WCl<sub>2</sub>Br<sub>2</sub> (Immm, No. 71), neutral Br vacancy (V<sub>Br</sub>) (site 1 of 2), 30-atom cell by DFT-LDA (remark: doubtful) → net spin moment of the cell 0.017 μB, largest spin moment on one atom 0.002 μB
Nb<sub>3</sub>Au<sub>2</sub> (I4/mmm, No. 139), (110) facet, 9.5 Å film by DFT (r2SCAN) → surface energy 1.8 J/m2
Ti<sub>2</sub>ZrMoC<sub>4</sub> (R3m, No. 160), (11-20) facet, 6.2 Å film by PBEsol+DMFT → largest lasting moment of a d shell in the paramagnet 0.107 μB, largest instantaneous moment of a d shell 1.717 μB, mass enhancement of the quasiparticles 1.070
Li3Ce2C4O12F (P63/mmc) by DFT (r2SCAN) (remark: doubtful: it includes the strain energy of another functional's geometry) → formation energy -2.3 eV/atom
SrPdF4 (I4/mcm), Pb substituting for Sr, 1 in 4 by hybrid DFT (HSE06) → calculated gap between filled and empty levels 3.635 eV
TiVO4 (P21/m), (001) surface, 17.9 Å film by DFT (PBEsol) → surface energy 0.8 J/m2
WTi<sub>2</sub>Si<sub>2</sub>C<sub>5</sub> (R3m, No. 160) by DFT (r2SCAN) → lattice constant a 3.178 Å, lattice constant c 40.96 Å
Ag<sub>2</sub>TcI<sub>6</sub> (R-3, No. 148), nanosheet, 2 layers by DFT (r2SCAN) (remark: doubtful: the average over energy may be far from the value at the Fermi level itself, and can even change the other way) → density of states within about 0.2 eV of the Fermi level 1.006 states/eV per atom
LaBiO<sub>2</sub>Te (I4mm, No. 107), (100) facet, 8.1 Å film by MACE-MPA-0 (machine-learned potential) → surface energy 0.7 J/m2
HfAgZn, (11-20)-oriented film, about 9 Å thick, with Au for the outermost Ag by hybrid DFT (HSE06) → work function 4.6 eV
BaMg<sub>2</sub>S<sub>3</sub> (Immm, No. 71), (010) facet, 12.9 Å film by TPSS (remark: doubtful: it includes the strain energy of another functional's geometry) → surface energy 0.4 J/m2
Cu<sub>2</sub>NiAsS<sub>4</sub> (I-42m, No. 121) by hybrid DFT (HSE06) (remark: doubtful: it includes the strain energy of another functional's geometry) → formation energy -0.2 eV/atom
Au<sub>3</sub>In<sub>5</sub>Sn (Imm2, No. 44), (100) facet, 9.2 Å film by vdW-DF3-opt1 → work function 4.4 eV
In5Sn2Bi4 (P2/m), neutral Sn vacancy, 33-atom cell, from the pure elements by vdW-DF3-opt2 (remark: doubtful: it includes the strain energy of another functional's geometry) → formation energy 0.1 eV
Ti<sub>2</sub>TaGe<sub>6</sub> (C222, No. 21), Si at the Ge position (Si<sub>Ge</sub>) (next to 5 Ge, 1 Ta and 4 Ti), 1 in 24 by r2SCAN+rVV10 → density of states within about 0.4 eV of the Fermi level 0.322 states/eV per atom
CsCl-type YbPd, neutral Pd vacancy (V<sub>Pd</sub>), 32-atom cell by TASK (remark: doubtful) → density of states within about 0.4 eV of the Fermi level 0.294 states/eV per atom